DFT results

compound & space group & case & theory & remark & result \\
\hline
β-Si3N4 & P63/m & interstitial Ta, charge 0, spin 1/2, about S6 symmetry, nucleus: N with 3 Si at 1.72 to 1.74 Å, 3.34 Å from the atom with the most spin, mean of 6 alike & PBEsol on HSE06 geometries & - & isotropic ¹⁴N hyperfine coupling a 2.95 MHz; axial ¹⁴N hyperfine coupling b (A∥ = a + 2b) 0.57 MHz; quadrupole coupling eQVzz/h of ¹⁴N -2.15 MHz; net spin on the atom (in its Voronoi cell) 0.022 electrons \\
gallium nitride GaN & - & substitutional Mn impurity at the Ga site (Mn$_{\mathrm{Ga}}$), charge -1, spin 5/2, about C3v symmetry, nucleus: N with 3 Ga at 1.90 to 1.91 Å and 1 Mn at 2.08 Å, 2.08 Å from the atom with the most spin & DD-PBE0 on HSE06 geometries & - & isotropic ¹⁴N hyperfine coupling a 1.26 MHz; axial ¹⁴N hyperfine coupling b (A∥ = a + 2b) 0.32 MHz; quadrupole coupling eQVzz/h of ¹⁴N -1.50 MHz; net spin on the atom (in its Voronoi cell) 0.069 electrons \\
Si2N2O & Cmc21 & vacancy of O next to a vacancy of O, charge +1, spin 1/2, about Cs symmetry, nucleus: N with 3 Si at 1.69 to 1.75 Å, 1.69 Å from the atom with the most spin, mean of 2 alike & HSE & this charge is never the stable one & isotropic ¹⁴N hyperfine coupling a 11.9 MHz; axial ¹⁴N hyperfine coupling b (A∥ = a + 2b) 2.78 MHz; quadrupole coupling eQVzz/h of ¹⁴N -1.93 MHz; field-gradient asymmetry η 0.45; net spin on the atom (in its Voronoi cell) 0.053 electrons; net s spin on the atom (in its PAW sphere) 0.005 electrons \\
monoclinic indium gallium zinc oxide InGaZnO$_{4}$ & P2/m & substitutional Al impurity at the Ga site neighboring a substitutional N impurity at the O site (Al$_{\mathrm{Ga}}$–N$_{\mathrm{O}}$), Ga and Zn ordered in rows, charge +2, spin 1/2, on the O site with 2 Ga and 2 Zn at a mean 1.99 Å, about Cs symmetry, nucleus: N with 1 O at 1.37 Å, 1 Al at 1.85 Å and 2 Zn at 2.11 to 2.12 Å, part of the defect and with the most spin & HSE & - & isotropic ¹⁴N hyperfine coupling a 18.0 MHz; axial ¹⁴N hyperfine coupling b (A∥ = a + 2b) 28.2 MHz; quadrupole coupling eQVzz/h of ¹⁴N -6.44 MHz; field-gradient asymmetry η 0.62; net spin on the atom (in its Voronoi cell) 0.520 electrons; net s spin on the atom (in its PAW sphere) 0.013 electrons \\
aluminum nitride AlN & - & substitutional C impurity at the N site (C$_{\mathrm{N}}$), charge 0, spin 1/2, about Cs symmetry, nucleus: N with 4 Al at 1.89 to 1.92 Å, 3.08 Å from the atom with the most spin & PBEsol on HSE06 geometries & - & isotropic ¹⁴N hyperfine coupling a 5.53 MHz; axial ¹⁴N hyperfine coupling b (A∥ = a + 2b) 3.62 MHz; quadrupole coupling eQVzz/h of ¹⁴N 0.50 MHz; net spin on the atom (in its Voronoi cell) 0.070 electrons \\